Calculated properties

BCl₃ on α-quartz SiO₂(0001) with 9.7 geminal silanols per nm², intact molecule, surface coverage 0.70 nm^-2 | rev-vdW-DF2//r2SCAN+rVV10 (remark: the same calculation in r2SCAN+rVV10 missed its lab check) | electronic adsorption energy ΔE_ads, exothermic negative: -0.57 eV
AlMe3 adsorbed on fluorinated wurtzite ZnO(0001), with 5.6 bridging F per nm², intact molecule, surface coverage 0.92 nm^-2 | RPBE-D3//r2SCAN+rVV10 (remark: not checked against measurements; the slab has an unscreened polarization field; counts from the monomer, though the vapour can be largely dimers; at best metastable, as a reacted form is lower in r2SCAN+rVV10; a bond of the surface opens) | electronic adsorption energy ΔE_ads, exothermic negative: -1.80 eV
SiH3(NMe2) adsorbed on Si(100)-(2×1), with one F on each dimer atom, coverage 0.85 per nm², intact | r2SCAN+rVV10 (remark: not checked against measurements; at best metastable, as a reacted form is lower in r2SCAN+rVV10) | electronic adsorption energy ΔE_ads, exothermic negative: -0.50 eV
Pt(MeCp)Me3 adsorbed on bare NiAl(110), intact molecule, surface coverage 1.08 nm^-2 | r2SCAN+rVV10 (remark: this method missed its lab check) | electronic adsorption energy ΔE_ads, exothermic negative: -0.71 eV
CH₃NCH₂ adsorbed on Si-terminated PtSi(011) (axes b < a < c) | RPBE//rev-vdW-DF2 (remark: the same calculation in rev-vdW-DF2 missed its lab check) | adsorbate binding energy (negative = attractive): -1.31 eV | E_form (ref. CH₄(g), NH₃(g), H₂(g)): 2.01 eV
HCHO adsorbed on Ru(0001), with a quarter layer of O in hcp hollows (2×2), coverage 0.99 per nm², intact | rev-vdW-DF2 (remark: not checked against measurements) | electronic adsorption energy ΔE_ads, exothermic negative: -1.21 eV
Al(NMe2)3 adsorbed on amorphous HfO2 with 6.7 OH per nm², intact molecule, surface coverage 0.84 nm^-2 | ωB97M-V//r2SCAN+rVV10 (remark: not checked against measurements; one small patch, and a learned potential made the glass; counts from the monomer, though the vapour can be largely dimers; at best metastable, as a reacted form is lower in r2SCAN+rVV10) | electronic adsorption energy ΔE_ads, exothermic negative: -2.52 eV
NH3 adsorbed on amorphous InGaZnO4 with 6.9 OH per nm², coverage 0.86 per nm², intact | r2SCAN+rVV10 (remark: not checked against measurements; one small patch, and a learned potential made the glass; the surface is metastable, as it has a lower form) | electronic adsorption energy ΔE_ads, exothermic negative: -1.03 eV